First-principles data

Compound & Symmetry & Theory & Result \\
\hline
Sr2LuBiO6 & P21/c & DFT (r2SCAN) & electrons per atom (filled shells, Bi 6p) 1.1; band centre from the valence band top (filled shells, Bi 6p) -3.80 eV; electrons per atom (filled shells, O 2p) 5.1; band centre from the valence band top (filled shells, O 2p) -1.59 eV \\
UCrSe3 & Pnma & DFT (r2SCAN) & electrons per atom (filled shells, Cr 3d) 4.8; band centre from the Fermi level (filled shells, Cr 3d) -2.55 eV; electrons per atom (filled shells, U 6d) 2.2; electrons per atom (filled shells, U 5f) 3.0; band centre from the Fermi level (filled shells, U 5f) -0.74 eV; electrons per atom (filled shells, Se 4p) 4.5 \\
ZnNbTa & Cmmm & DFT (r2SCAN) & electrons per atom (filled shells, Ta 5d) 4.2; band centre from the Fermi level (filled shells, Ta 5d) -1.96 eV; electrons per atom (filled shells, Nb 4d) 4.6; band centre from the Fermi level (filled shells, Nb 4d) -1.90 eV; electrons per atom (filled shells, Zn 3d) 9.9; band centre from the Fermi level (filled shells, Zn 3d) -7.22 eV \\
Ti4Mn3Ir & Pmmm & DFT (r2SCAN) & electrons per atom (filled shells, Ti 3d) 2.9; band centre from the Fermi level (filled shells, Ti 3d) -1.98 eV; electrons per atom (filled shells, Mn 3d) 6.0; band centre from the Fermi level (filled shells, Mn 3d) -1.67 eV; electrons per atom (filled shells, Ir 5d) 7.9; band centre from the Fermi level (filled shells, Ir 5d) -3.80 eV \\
Cr2WTa & Fm-3m & DFT (r2SCAN) & electrons per atom (filled shells, Ta 5d) 4.0; band centre from the Fermi level (filled shells, Ta 5d) -2.44 eV; electrons per atom (filled shells, W 5d) 4.9; band centre from the Fermi level (filled shells, W 5d) -2.63 eV; electrons per atom (filled shells, Cr 3d) 5.2; band centre from the Fermi level (filled shells, Cr 3d) -1.77 eV \\
Au2Cs3 & Pnma & DFT (r2SCAN) & electrons per atom (filled shells, Cs 5p) 6.0; band centre from the Fermi level (filled shells, Cs 5p) -10.78 eV; electrons per atom (filled shells, Au 5d) 9.9; band centre from the Fermi level (filled shells, Au 5d) -4.19 eV \\
Tl3RbCs2Br6 & C2/m & r²SCAN+rVV10 & electrons per atom (filled shells, Cs 5p) 6.0; band centre from the valence band top (filled shells, Cs 5p) -7.03 eV; electrons per atom (filled shells, Rb 4p) 6.0; band centre from the valence band top (filled shells, Rb 4p) -9.58 eV; electrons per atom (filled shells, Tl 6s) 2.0; band centre from the valence band top (filled shells, Tl 6s) -3.29 eV \\
Ba6As3Br2Cl & P-3m1 & r²SCAN+rVV10 & electrons per atom (filled shells, Ba 5p) 6.0; band centre from the valence band top (filled shells, Ba 5p) -12.89 eV; electrons per atom (filled shells, As 4s) 1.8; band centre from the valence band top (filled shells, As 4s) -8.27 eV; electrons per atom (filled shells, As 4p) 5.0; band centre from the valence band top (filled shells, As 4p) -0.34 eV \\